Simulation summary

According to r2SCAN+rVV10, C17H8Br2F4O2 (P-1, triclinic) has an electron mass (along a) of 1.7 m_e and an electron mass (at 4° from the normal to the ac plane) of 8.1 m_e.
According to r2SCAN+rVV10, CaTe2F10 (C2/c) has an electron mass (at 18° from the normal to the bc plane) of 1.1 m_e, an electron mass (along b) of 1.5 m_e and an electron mass (at 18° from c) of 3.4 m_e.
According to r2SCAN+rVV10, C12H15NO4S (P-1, triclinic) has an electron mass (at 4° from b) of 3.5 m_e and an electron mass (at 24° from [111]) of 9.4 m_e.
According to r2SCAN+rVV10, Pa2LiRb3Te6 (C2/m, monoclinic) has an electron mass (at 2° from a) of 16 m_e, an electron mass (along b) of 20 m_e and an electron mass (at 2° from the normal to the ab plane) of 25 m_e.
According to r2SCAN, TaHfN3 (Pnma, orthorhombic) has an electron mass (along c) of 0.69 m_e, an electron mass (along b) of 0.82 m_e and an electron mass (along a) of 1.4 m_e.
According to r2SCAN+U, Fe4ErBaO7 (C2, monoclinic) has an electron mass (along b) of 9.8 m_e, an electron mass (at 17° from c) of 11 m_e and an electron mass (at 17° from the normal to the bc plane) of 19 m_e.
According to r2SCAN, Al2GeS4 (C2/m, monoclinic) has an electron mass (at 2° from a) of 0.13 m_e, an electron mass (along b) of 0.32 m_e and an electron mass (at 2° from the normal to the ab plane) of 0.77 m_e.
According to r2SCAN, PuInAcO6 (P-31c, trigonal) has an electron mass (in the ab plane) of 17 m_e.
At the r2SCAN+rVV10 level, KRb2Cs3H6 (C2/m, monoclinic) shows an electron mass (at 18° from [10−1]) of 0.66 m_e and an electron mass (across that direction) of 0.46 m_e.
According to r2SCAN+rVV10, Ca3SbP (C2/m, monoclinic) has an electron mass (along c) of 0.67 m_e, an electron mass (along b) of 0.75 m_e and an electron mass (normal to the bc plane) of 6.3 m_e.
According to r2SCAN+rVV10, Pu2GaKCl8 (P2/m, monoclinic) has an electron mass (normal to the ab plane) of 9.6 m_e and an electron mass (along b) of 12 m_e.
According to r2SCAN+rVV10, PdPb2Br6 (P21/c, monoclinic) has an electron mass (along b) of 1.9 m_e, an electron mass (at 14° from c) of 2.2 m_e and an electron mass (at 14° from the normal to the bc plane) of 3.7 m_e.
According to r2SCAN+rVV10, V2Te9 (C2/c, monoclinic) has an electron mass (at 17° from c) of 0.31 m_e, an electron mass (along b) of 1.3 m_e and an electron mass (at 17° from the normal to the bc plane) of 2.7 m_e.
At the r2SCAN+U+rVV10 level, Co2AgK3Cl8 (P-3m1, trigonal) shows an electron mass (in the ab plane) of 9.6 m_e and an electron mass (along c) of 12 m_e.
According to r2SCAN, Eu2Si2O7 (P21/c) has an electron mass (at 3° from a) of 28 m_e.
According to r2SCAN, Cr2AlTlO8 (C2/m, monoclinic) has an electron mass (at 17° from c) of 2.6 m_e, an electron mass (at 17° from the normal to the bc plane) of 3.7 m_e and an electron mass (along b) of 4.2 m_e.
According to r2SCAN+U, SnMnLi2Cl6 (R3, rhombohedral) has an electron mass (in the ab plane) of 1.9 m_e and an electron mass (along c) of 5.2 m_e.
At the r2SCAN+U+rVV10 level, NpNiCl6 (P-31m, trigonal) shows an electron mass (along c) of 16 m_e.
According to r2SCAN+rVV10, InBi2S4I (C2/m, monoclinic) has an electron mass (along b) of 0.21 m_e, an electron mass (at 6° from a) of 0.44 m_e and an electron mass (at 6° from the normal to the ab plane) of 0.77 m_e.
At the r2SCAN+rVV10 level, MnBaGeS4 (Fdd2, orthorhombic) shows an electron mass (along b) of 1.4 m_e, an electron mass (along c) of 1.8 m_e and an electron mass (along a) of 2.4 m_e.
According to r2SCAN+rVV10, RhGaSe3 (P21/m, monoclinic) has an electron mass (at 25° from [101]) of 0.58 m_e, an electron mass (along [10−1]) of 0.94 m_e and an electron mass (along b) of 1.0 m_e.
According to r2SCAN+U, WMnLi2O6 (R3, rhombohedral) has an electron mass (in the ab plane) of 0.76 m_e and an electron mass (along c) of 0.64 m_e.
At the r2SCAN+U level, NpUMn2O8 (Cmmm, orthorhombic) shows an electron mass (along c) of 1.7 m_e, an electron mass (along a) of 4.8 m_e and an electron mass (along b) of 4.9 m_e.
According to r2SCAN, Ga7InN8 (Cm, monoclinic) has an electron mass (at 2° from a) of 0.16 m_e, an electron mass (at 2° from the normal to the ab plane) of 0.18 m_e and an electron mass (along b) of 0.18 m_e.